Simulation summary

crystal; symmetry; case; experiment; functional; remark; result
InTeI; P21/c; -; -; HSE06@PBE; -; computed minimum direct band gap 2.354 eV
FeMn (101); P4/mmm; 11.9-Å-thick slab; -; PBEsol; doubtful; surface energy per unit area 2.9 J m⁻²
ordered Sn0.3Si0.7; R3m; substitutional Ga on the Sn site (site 2 of 3), 1/12 substitution; -; PBEsol; -; "cell parameter a 4.046 Å; cell parameter along the c axis 50.13 Å; ⟨dNN⟩ (dopant site, 4-fold coordination) 2.396 Å; relative change in volume per atom -1.348 %"
Mg6O5S; P2/m; -; -; PBEsol; -; "cell parameter a 5.425 Å; lattice parameter b 3.108 Å; cell parameter along the c axis 7.626 Å"
NiCo (11-20); R-3m; 3.7-Å-thick slab; -; PBEsol; -; "density of electronic states g(E) within roughly 0.2 eV on either side of the Fermi level 1.527 states/eV per atom; largest local spin magnetic moment μ_spin 1.922 Bohr magnetons"
WMoSe4; P-6m2; P substituting for Se (next to 3 Mo), under -1.6% of biaxial strain in the (0001) plane, 1 in 16; -; PBE+D3(BJ); -; energy of substitution 1.2 eV
ZrHfGeSiO8; I-4; -; -; PBE; -; "crystallographic density Dx 6.685 g/cm3; average nearest-neighbor distance 1.799 Å; cell parameter a 4.831 Å; average nearest-neighbor distance around Zr (CN = 8) 2.228 Å; average nearest-neighbor distance around Hf (CN = 8) 2.202 Å"
KAgSiO3; C2/c; -; -; PBEsol; -; E_f -1.8 eV/atom
Nb2CN; P-6m2; substitutional Cl on the C site, 1/12 substitution; -; r2SCAN; -; "cell parameter a 3.013 Å; cell parameter along the c axis 5.768 Å; ⟨dNN⟩ (dopant site, 6-fold coordination) 2.379 Å; relative change in volume per atom 1.459 %"
Li4PCl; R-3m; -; -; MACE-MPA-0+D3(BJ) (machine-learned potential); -; "modulus of rigidity (Hill average) 17.80 GPa; E_VRH 43.92 GPa; elastic stiffness coefficient c11 63.72 GPa; elastic stiffness coefficient c12 13.36 GPa; elastic stiffness coefficient c13 11.81 GPa; elastic stiffness coefficient c33 48.27 GPa"
4H-SnS2; -; atomically thin sheet, layer count 2; SnS2 (P-3m1): ionisation energy 6.44 eV (single crystal, 300 K, slight surface contamination, possible band bending, XPS); HSE06@PBE; -; ionization potential 7.3 eV
WO3; Cmcm; +2.4% biaxial strain in the (010) plane; -; PBE; -; "cell parameter a 5.645 Å; lattice parameter b 5.419 Å; cell parameter along the c axis 7.718 Å"
chalcopyrite InCuSe2 (110); I-42d; 4.1-Å-thick slab; bulk InCuSe2 (chalcopyrite, I-42d): band gap 1.04 eV (300 K); HSEsol; -; computed bandgap energy 2.0 eV
bulk Janus 3R-MoSSe; -; atomically thin sheet, 1 layer thick; -; PBE+D2; doubtful; ionization potential 6.0 eV
Hg; -; (001) thin film, approximately 8 Å thick, with Li on the outermost Hg sites; -; r2SCAN; -; density of electronic states g(E) within roughly 0.2 eV on either side of the Fermi level 0.483 states/eV per atom
B20 NiSi (001); -; 6.8-Å-thick slab; -; CHGNet 0.3.0 (machine-learned potential); -; surface energy per unit area 0.6 J m⁻²
SrGaAl2As; P3m1; (11-20) surface, 4.2 Å film; -; PBEsol; -; ionization potential 4.0 eV
CuBiOTe; P4/nmm; -; -; PBEsol; -; E_f -0.6 eV/atom
Ge2SiN4; Pm; O substituting for N (site 2 of 8), 12.5% O; -; AM05; -; "M_tot per cell 0.955 Bohr magnetons; largest local spin magnetic moment μ_spin 0.302 Bohr magnetons"
NaCl (110); -; 11.9-Å-thick slab; NaCl (Fm-3m): ionisation energy 9 eV; revPBE; -; ionization potential 6.2 eV
Cu2AgNaBa2O4; P-1; substitutional Pb on the Cu site (6-fold site), 1/6 substitution; -; PBE; -; "M_tot per cell 1 Bohr magnetons; largest local spin magnetic moment μ_spin 0.067 Bohr magnetons"
InAlB6N4P4; Pm; -; -; PET-MAD-S 1.6+D3(BJ) (machine-learned potential); -; volume 13 Å^3/atom
SnZrHfSe6; Cm; -; -; PBE+D3(BJ); -; E_f -1.0 eV/atom
Ta2O5 (010); Cmmm; 19.7-Å-thick slab; bulk Ta2O5 (phase not stated): band gap 4.2 eV (300 K); PBE0@PBE; -; computed bandgap energy 3.5 eV